First-principles data

formula & system & theory & remark & result \\
\hline
non-crystalline SiO2 bearing 4.1 surface OH groups per nm² & reaction O-H* + SiH3(NiPr2) → O-SiH2(NiPr2)* + H2 (first ligand exchange), computational cell spanning 1.45 nm^2 & HSE06-D3(BJ)//r2SCAN+rVV10 with a CCSD(T) cluster correction & r2SCAN+rVV10 missed its lab check on barriers; one patch of a glass that a learned potential made & activation barrier (from the adsorbed state) 1.57 eV; transition-state energy (relative to the separated reactants) 0.62 eV; reverse barrier (from the adsorbed products) 2.18 eV \\
mono-H-terminated Si(100)-(2×1) (one H bonded to each dimer atom) & etch step H2O2(g) → H2O (near the surface, with no covalent bond to it) + O (on the site's own Si and its neighbour Si), with the surface's Si-Si parted (the first reaction of H2O2 near the Si-Si back bond of (*O)(*Si)(*SiH)SiH; O inserted in one of its back bonds), in-plane supercell area: 1.18 nm2 & rev-vdW-DF2//r2SCAN+rVV10 & r2SCAN+rVV10 missed its lab check on barriers; another bond may react more easily & activation barrier (from the adsorbed state) 0.37 eV; transition-state energy (relative to the separated reactants) 0.07 eV; reverse barrier 5.54 eV; overall barrier (largest rise from any state to a later one) 0.37 eV \\